1. SnO(SeO3) (space group Ima2): r2SCAN meta-GGA number of 5s electrons per tin atom in filled states 0.6, occupied Sn 5s band center relative to the valence band maximum -6.92 eV, number of 5p electrons per tin atom in filled states 0.9, occupied Sn 5p band center relative to the valence band maximum -4.41 eV, number of 4p electrons per selenium atom in filled states 2.1, occupied Se 4p band center relative to the valence band maximum -4.85 eV
2. Pt5GaAl2 (space group Pbam): r2SCAN meta-GGA number of 3p electrons per aluminum atom in filled states 2.1, mean energy of the filled aluminum 3p states measured from the Fermi level -5.44 eV
3. La8NiRh2C (space group P2/m): r2SCAN meta-GGA number of 4d electrons per rhodium atom in filled states 8.3, mean energy of the filled rhodium 4d states measured from the Fermi level -2.86 eV, number of 2p electrons per carbon atom in filled states 3.1, mean energy of the filled carbon 2p states measured from the Fermi level -1.83 eV
4. Tl5PuSe4 (space group C2/m): r2SCAN+rVV10 number of 6s electrons per thallium atom in filled states 1.7, occupied Tl 6s band center relative to the valence band maximum -5.15 eV, number of 6p electrons per thallium atom in filled states 1.1, number of 6d electrons per plutonium atom in filled states 2.0, number of 5f electrons per plutonium atom in filled states 5.3, occupied Pu 5f band center relative to the valence band maximum -0.50 eV
5. LaMg2In (space group F-43m): r2SCAN meta-GGA number of 5p electrons per indium atom in filled states 2.8, mean energy of the filled indium 5p states measured from the Fermi level -2.23 eV
6. Sr2TaVO6 (space group P21/c): r2SCAN+U number of 5d electrons per tantalum atom in filled states 2.4, occupied Ta 5d band center relative to the valence band maximum -5.47 eV, number of 3d electrons per vanadium atom in filled states 3.1, occupied V 3d band center relative to the valence band maximum -2.45 eV, number of 2p electrons per oxygen atom in filled states 5.1, occupied O 2p band center relative to the valence band maximum -4.02 eV
7. C13H24N2O (space group P2/c): r2SCAN+rVV10 number of 2p electrons per nitrogen atom in filled states 3.9, occupied N 2p band center relative to the valence band maximum -4.93 eV
8. Ca2Pd3AuGa4 (space group P-4m2): r2SCAN meta-GGA number of 4d electrons per palladium atom in filled states 9.3, mean energy of the filled palladium 4d states measured from the Fermi level -3.47 eV, number of 5d electrons per gold atom in filled states 9.6, mean energy of the filled gold 5d states measured from the Fermi level -5.27 eV, number of 4s electrons per gallium atom in filled states 1.3, mean energy of the filled gallium 4s states measured from the Fermi level -6.56 eV
9. Sc2Pd9Ag (space group P4/mmm): r2SCAN meta-GGA number of 3d electrons per scandium atom in filled states 1.7, mean energy of the filled scandium 3d states measured from the Fermi level -2.68 eV, number of 4d electrons per palladium atom in filled states 9.4, mean energy of the filled palladium 4d states measured from the Fermi level -2.59 eV, number of 4d electrons per silver atom in filled states 9.8, mean energy of the filled silver 4d states measured from the Fermi level -4.34 eV
10. HfTiSi2 (space group P21/m): r2SCAN meta-GGA number of 5d electrons per hafnium atom in filled states 3.4, mean energy of the filled hafnium 5d states measured from the Fermi level -2.80 eV, number of 3d electrons per titanium atom in filled states 3.0, mean energy of the filled titanium 3d states measured from the Fermi level -1.96 eV, number of 3p electrons per silicon atom in filled states 2.9, mean energy of the filled silicon 3p states measured from the Fermi level -4.05 eV
11. Mo2GaB (space group P63/mmc): r2SCAN meta-GGA number of 2p electrons per boron atom in filled states 2.3, mean energy of the filled boron 2p states measured from the Fermi level -4.03 eV
12. ZnGa5O8 (space group F-43m): r2SCAN meta-GGA number of 3d electrons per zinc atom in filled states 9.9, mean energy of the filled zinc 3d states measured from the Fermi level -8.65 eV, number of 4s electrons per gallium atom in filled states 0.6, mean energy of the filled gallium 4s states measured from the Fermi level -9.61 eV, number of 4p electrons per gallium atom in filled states 0.8, mean energy of the filled gallium 4p states measured from the Fermi level -8.09 eV
13. HfSnAs2 (space group P-6m2): r2SCAN meta-GGA number of 4p electrons per arsenic atom in filled states 3.8, mean energy of the filled arsenic 4p states measured from the Fermi level -3.11 eV
14. ScZr6In (space group P4/mmm): r2SCAN meta-GGA number of 3d electrons per scandium atom in filled states 1.7, mean energy of the filled scandium 3d states measured from the Fermi level -1.19 eV, number of 4d electrons per zirconium atom in filled states 3.1, mean energy of the filled zirconium 4d states measured from the Fermi level -1.32 eV, number of 5s electrons per indium atom in filled states 1.1, mean energy of the filled indium 5s states measured from the Fermi level -6.21 eV
15. RbCeRuH6 (space group F-43m): r2SCAN meta-GGA number of 4p electrons per rubidium atom in filled states 6.0, occupied Rb 4p band center relative to the valence band maximum -10.28 eV, number of 5d electrons per cerium atom in filled states 1.5, occupied Ce 5d band center relative to the valence band maximum -2.84 eV, number of 4f electrons per cerium atom in filled states 1.2, occupied Ce 4f band center relative to the valence band maximum -0.18 eV
16. anti-Th3P4-type La4Sb3: r2SCAN+rVV10 number of 5d electrons per lanthanum atom in filled states 2.2, mean energy of the filled lanthanum 5d states measured from the Fermi level -2.05 eV, number of 4f electrons per lanthanum atom in filled states 0.1, mean energy of the filled lanthanum 4f states measured from the Fermi level -1.72 eV, number of 5s electrons per antimony atom in filled states 1.5, mean energy of the filled antimony 5s states measured from the Fermi level -9.27 eV
17. Sc4AsS3 (space group Cmmm): r2SCAN meta-GGA number of 3d electrons per scandium atom in filled states 1.9, mean energy of the filled scandium 3d states measured from the Fermi level -3.57 eV, number of 4s electrons per arsenic atom in filled states 1.5, mean energy of the filled arsenic 4s states measured from the Fermi level -11.84 eV, number of 4p electrons per arsenic atom in filled states 4.1, mean energy of the filled arsenic 4p states measured from the Fermi level -3.57 eV
18. La3O3(AsO4) (space group C2/m): r2SCAN meta-GGA number of 5d electrons per lanthanum atom in filled states 1.1, occupied La 5d band center relative to the valence band maximum -1.68 eV, number of 4f electrons per lanthanum atom in filled states 0.2, occupied La 4f band center relative to the valence band maximum -0.91 eV, number of 4s electrons per arsenic atom in filled states 0.5, occupied As 4s band center relative to the valence band maximum -8.01 eV
19. BaRuIn4 (space group Pmma): r2SCAN meta-GGA number of 5p electrons per barium atom in filled states 5.9, mean energy of the filled barium 5p states measured from the Fermi level -13.62 eV, number of 4d electrons per ruthenium atom in filled states 7.6, mean energy of the filled ruthenium 4d states measured from the Fermi level -1.64 eV, number of 5s electrons per indium atom in filled states 1.2, mean energy of the filled indium 5s states measured from the Fermi level -5.23 eV
20. HfMo5 (space group Cmmm): r2SCAN meta-GGA number of 5d electrons per hafnium atom in filled states 3.1, mean energy of the filled hafnium 5d states measured from the Fermi level -2.08 eV, number of 4d electrons per molybdenum atom in filled states 5.2, mean energy of the filled molybdenum 4d states measured from the Fermi level -2.43 eV
21. TiNi12Ga3 (space group P4/mmm): r2SCAN meta-GGA number of 4p electrons per gallium atom in filled states 2.5, mean energy of the filled gallium 4p states measured from the Fermi level -4.37 eV
22. Rh5PdGa4 (space group P4/mmm): r2SCAN meta-GGA number of 4p electrons per gallium atom in filled states 2.0, mean energy of the filled gallium 4p states measured from the Fermi level -4.62 eV
23. Al8Ta6O27F (space group P1): r2SCAN meta-GGA number of 2p electrons per fluorine atom in filled states 5.6, occupied F 2p band center relative to the valence band maximum -5.40 eV
24. CuGaF5 (space group Immm): r2SCAN+U number of 2p electrons per fluorine atom in filled states 5.6, occupied F 2p band center relative to the valence band maximum -2.28 eV